First-principles data

bixbyite In2O3 (No. 206), Zn dopant on an In site, on the In site with 6 O neighbours at a mean 2.19 Å, net spin 2 μB at charge +1 and 1 μB at charge 0 by r2SCAN (remark: the same atoms are lower as another defect; this method missed its lab check) → transition level ε(+/0) measured from the VBM 0.00 eV, transition level ε(+/0) measured down from the CBM 1.66 eV
yttrium aluminum garnet (Y3Al5O12), interstitial Ag atom by G0W0 from r2SCAN + r2SCAN relaxation energies (remark: a lower state may be missing; less sure for a partly filled d or f shell; the host's gap may be too narrow; not converged with the cell's size; not checked against measurements) → transition level ε(2+/+) measured from the VBM 1.62 eV
alpha-quartz SiO2 (P3221), C on Si's site next to a vacancy of O, net spin 1 μB at charge +1 and 0 μB at charge 0, in a metastable form at charge +1 by DD-r2SCAN (remark: one charge is never the lowest (negative U)) → transition level ε(+/0) measured from the VBM 5.10 eV, transition level ε(+/0) measured down from the CBM 5.48 eV
ordered Hf0.5Zr0.5O2 (No. 7), oxygen–zirconium divacancy (Vac_{O}–Vac_{Zr}), on the O site with 1 Hf + 2 Zr neighbours at a mean 2.11 Å, net spin 0 μB at charge 0 and 1 μB at charge -1 by HISS (remark: one charge is never the lowest (negative U); this method missed its lab check) → transition level ε(0/−) measured from the VBM 2.21 eV, transition level ε(0/−) measured down from the CBM 4.29 eV
AlAs, Te-vacancy pair (Te_{As}–Vac_{Al}), in its lowest form at each charge by r2SCAN (remark: the spin is unsure; not checked against measurements) → transition level ε(0/−) measured from the VBM 0.58 eV, pressure dependence of the (0/-1) level above EV, d(ET − EV)/dP -12 meV/GPa, pressure coefficient of the (0/-1) transition level relative to the conduction band, as depth below the CBM -7 meV/GPa
Ge, Hg at a substitutional site, in its lowest form at each charge by HSE06 → transition level ε(−/2−) measured from the VBM 0.31 eV, pressure dependence of the (-1/-2) level above EV, d(ET − EV)/dP 10 meV/GPa, pressure coefficient of the (-1/-2) transition level relative to the conduction band, as depth below the CBM 40 meV/GPa [experiment: Ge (Fd-3m): defect level above the valence band 0.087 eV (for Hg, double acceptor, first level)]
wurtzite GaN (P63mc), Mn on Ga's site next to interstitial Li, in its lowest form at each charge by DD-r2SCAN (remark: not checked against measurements) → transition level ε(+/0) measured from the VBM 1.31 eV, pressure dependence of the (+1/0) level above EV, d(ET − EV)/dP 13 meV/GPa, pressure coefficient of the (+1/0) transition level relative to the conduction band, as depth below the CBM 24 meV/GPa
GaAlSb2 (P-4m2), interstitial Cl, an ordered alloy by HSE06 (remark: a lower state may be missing; spin-orbit coupling matters here, and is left out; this method missed its lab check) → transition level ε(+/−) measured from the VBM 0.41 eV, transition level ε(+/−) measured down from the CBM 0.68 eV
rhombohedral LaAlO3 (R-3c), Sr on La's site, in its lowest form at each charge by HSE06 (remark: not checked against measurements) → transition level ε(+/0) measured from the VBM 0.10 eV
rutile TiO2, Ir dopant on a Ti site, net spin 0 μB at charge -1 and 1 μB at charge -2 by DD-r2SCAN (remark: depends on the cell's size) → transition level ε(−/2−) measured from the VBM 3.09 eV, transition level ε(−/2−) measured down from the CBM 0.38 eV
2H-MoSe2 (No. 194), interstitial Fe atom by HSE06 (remark: a lower state may be missing; less sure for a partly filled d or f shell; a charge may not be stable; this method missed its lab check) → transition level ε(+/0) measured from the VBM 1.19 eV, transition level ε(+/0) measured down from the CBM 0.22 eV, transition level ε(0/−) measured from the VBM 1.32 eV, transition level ε(0/−) measured down from the CBM 0.09 eV
ZnTe, Bi dopant on a Te site by r2SCAN+rVV10 with HSE06 band edges (remark: spin-orbit coupling matters here, and is left out; this method missed its lab check) → transition level ε(+/0) measured from the VBM 0.21 eV, transition level ε(+/0) measured down from the CBM 2.11 eV, transition level ε(0/−) measured from the VBM 0.67 eV, transition level ε(0/−) measured down from the CBM 1.66 eV
luzonite Ga0.75Al0.25As (No. 215), K dopant on a Ga site, an ordered alloy by HSE06 (remark: a charge may not be stable) → transition level ε(0/−) measured from the VBM 0.63 eV, transition level ε(0/−) measured down from the CBM 1.04 eV, transition level ε(−/2−) measured from the VBM 0.77 eV, transition level ε(−/2−) measured down from the CBM 0.90 eV
monoclinic As2Se3 (P21/c), Cr on As's site, on the 4e site with 3 Se neighbours at a mean 2.42 Å by HSE06 (remark: less sure for a partly filled d or f shell; this method missed its lab check) → transition level ε(0/−) measured from the VBM 1.25 eV, transition level ε(0/−) measured down from the CBM 0.78 eV
an adatom of Al on free-standing monolayer SnO by rev-vdW-DF2 (remark: the same atoms are lower as another defect; an unsure charge correction; such values missed their lab check) → transition level ε(−/2−) measured from the VBM 3.91 eV, transition level ε(−/2−) measured down from the CBM -0.86 eV, (-1/-2) charge transition level relative to the vacuum level -1.67 eV
Ni adsorbed on free-standing single-layer 2H-WSe2 with 2% biaxial compressive strain by rev-vdW-DF2 (remark: such values missed their lab check) → transition level ε(+/0) measured from the VBM -0.28 eV, transition level ε(+/0) measured down from the CBM 1.83 eV, (+1/0) charge transition level relative to the vacuum level -5.52 eV
one W atom dissolved in the fluorosilicate dielectric (SiOF) with 7% F, mean over cells' lowest sites by HSE06 on r2SCAN geometries (remark: not checked against measurements; the glass is a bond-switching model) → transition level ε(3+/2+) measured from the VBM 1.22 eV, transition level ε(2+/+) measured from the VBM 3.20 eV, transition level ε(+/0) measured from the VBM 4.20 eV
zinc-blende GaAs (F-43m), Cl on As's site, net spin 0 μB at charge +2 and 1 μB at charge +1 by DD-r2SCAN (remark: one charge is never the lowest (negative U)) → transition level ε(2+/+) measured from the VBM 1.22 eV, transition level ε(2+/+) measured down from the CBM 0.13 eV
α-Bi2Te3, Si dopant on a Te site, on the 6c site with 3 Bi + 2 Te neighbours at a mean 3.36 Å by r2SCAN+rVV10 with HSE06 band edges (remark: spin-orbit coupling matters here, and is left out; this method missed its lab check) → transition level ε(0/2−) measured from the VBM 0.37 eV, transition level ε(0/2−) measured down from the CBM 0.47 eV
diamond (C), C-H pair (C_{i}–H_{i}), net spin 1 μB at charge 0 and 0 μB at charge -1 by r2SCAN (remark: this method missed its lab check) → transition level ε(0/−) measured from the VBM 3.70 eV, transition level ε(0/−) measured down from the CBM 0.66 eV
ZnO, Tc dopant on a Zn site, in its lowest form at each charge by HSE06 (remark: the spin is unsure; not checked against measurements) → transition level ε(2+/+) measured from the VBM 1.96 eV, pressure dependence of the (+2/+1) level above EV, d(ET − EV)/dP -3 meV/GPa, pressure coefficient of the (+2/+1) transition level relative to the conduction band, as depth below the CBM 19 meV/GPa
monoclinic HfO2 (No. 14), Al-vacancy pair (Al_{Hf}–Vac_{O}), on the O site with 3 Hf neighbours at a mean 2.08 Å, net spin 1 μB at charge +2 and 0 μB at charge +1, in a metastable form at charge +1 by r2SCAN (remark: one charge would lose its carrier to a band; this method missed its lab check) → transition level ε(2+/+) measured from the VBM -0.08 eV, transition level ε(2+/+) measured down from the CBM 4.67 eV
ordered Ga0.75Al0.25P (No. 215), Mn dopant on a Ga site, an ordered alloy by HSE06 (remark: less sure for a partly filled d or f shell; this method missed its lab check) → transition level ε(0/−) measured from the VBM 0.41 eV, transition level ε(0/−) measured down from the CBM 1.88 eV
monoclinic ZrO2 (P21/c), Be on Zr's site, net spin 0 μB at charge 0 and 1 μB at charge -1, in a metastable form at charge -1 by HISS (remark: it has rearranged away from the named sites; the same atoms are lower as another defect; one charge is never the lowest (negative U); this method missed its lab check) → transition level ε(0/−) measured from the VBM 2.56 eV, transition level ε(0/−) measured down from the CBM 3.58 eV
interstitial W in amorphous Si2N2O, mean over cells' lowest sites by PBEsol on r2SCAN geometries (remark: not checked against measurements; a learned potential made the glass; the guest binds to a flaw of the glass in some cells; this method may prefer other sites) → transition level ε(2+/+) measured from the VBM 0.66 eV, transition level ε(+/0) measured from the VBM 1.23 eV
Ta on the Hf site with a neighbouring S vacancy in a free-standing 1T-HfS2 monolayer by r2SCAN+rVV10 + SOC (remark: such values missed their lab check) → transition level ε(2+/+) measured from the VBM 0.80 eV, transition level ε(2+/+) measured down from the CBM 0.76 eV, (+2/+1) charge transition level relative to the vacuum level -5.84 eV, transition level ε(+/0) measured from the VBM 1.25 eV, transition level ε(+/0) measured down from the CBM 0.31 eV, (+1/0) charge transition level relative to the vacuum level -5.39 eV
AlN, Si-Y pair (Si_{Al}–Y_{Al}), in its lowest form at each charge by HSE06 (remark: not checked against measurements) → transition level ε(0/−) measured from the VBM 5.37 eV, pressure dependence of the (0/-1) level above EV, d(ET − EV)/dP 20 meV/GPa, pressure coefficient of the (0/-1) transition level relative to the conduction band, as depth below the CBM 24 meV/GPa
an extra Ge atom in organosilicate glass (SiCOH) with CH2 as a quarter of its bridges, mean over cells' lowest sites by PBEsol on r2SCAN geometries (remark: not checked against measurements; the glass is a bond-switching model) → transition level ε(2+/+) measured from the VBM 1.06 eV, transition level ε(+/0) measured from the VBM 1.29 eV
zinc-blende AlP, Ca dopant on an Al site by HSE06 (remark: not checked against measurements) → transition level ε(+/0) measured from the VBM 0.21 eV, transition level ε(+/0) measured down from the CBM 2.08 eV, transition level ε(0/−) measured from the VBM 0.57 eV, transition level ε(0/−) measured down from the CBM 1.71 eV
zinc-blende ZnS (No. 216), Sb dopant on a Zn site by G0W0 from r2SCAN + r2SCAN relaxation energies (remark: the host's gap may be too narrow; not converged with the cell's size; not checked against measurements) → transition level ε(2+/+) measured from the VBM 0.72 eV, transition level ε(+/0) measured from the VBM 2.47 eV, transition level ε(0/−) measured from the VBM 3.24 eV
4H-SiC, Cl dopant on a C site next to a vanadium dopant on a Si site, on the hexagonal site of C and the hexagonal site of Si, net spin 2 μB at charge 0 and 3 μB at charge -1, in a metastable form at charge 0 by HISS (remark: the spin is unsure; depends on the cell's size; this method missed its lab check) → transition level ε(0/−) measured from the VBM 3.19 eV, transition level ε(0/−) measured down from the CBM 0.49 eV
Sn on B's site beside O on N's site in free-standing monolayer h-BN by r2SCAN+rVV10 (remark: such values missed their lab check) → transition level ε(+/0) measured from the VBM -0.50 eV, (+1/0) charge transition level relative to the vacuum level -6.54 eV, transition level ε(0/−) measured from the VBM 4.56 eV, (0/-1) charge transition level relative to the vacuum level -1.48 eV